Computed values

[PBEsol] (101) surface of α-cristobalite SiO2 with 4.9 Q³ silanols/nm², band of the O-H stretch of OH bonded to Hf (the highest in wavenumber of 3 such; one mode per cell) at the reacting site after the step O-HfCl(OH)2* + H2O → O-Hf(OH)3* + HCl (earlier: HfCl4 binds at O-H and loses Cl as HCl, then H2O replaces the grafted group's Cl with OH, releasing HCl (twice)), 1.6 nm² cell (remark: such values missed their lab check in r2SCAN+rVV10; the product may have lower forms): harmonic wavenumber = 3828 cm⁻¹
[r2SCAN on r2SCAN+rVV10 geometries] I-substituted 2H-MoTe2 (P63/mmc, 2.08% of Te replaced, N_I = 5.4×10²⁰ cm⁻³), bulk layered crystal, periodic array of neutral dopants, at the undoped r2SCAN+rVV10 lattice, no spin-orbit coupling (remark: not checked against measurements): E_F − E_C (rigid-band approximation, undoped host at the same electron concentration) = 0.126 eV, D(E_F) for rigid bands of the pure host at matched electron density = 7.8e+21 per eV per cm³